First-principles data

| compound | symmetry | case | theory | result |
|---|---|---|---|---|
| Hf2ZrIrAu2Al3 | Amm2, no. 38 | substitutional Na on the Zr site, sublattice concentration 1/4 | GGA-PBEsol | DOS near EF (about ±0.4 eV) 0.553 states/eV per atom |
| ZnPbF6 | R-3 | (11-20) surface, 13.1 Å film | r²SCAN | EA 7.00 eV |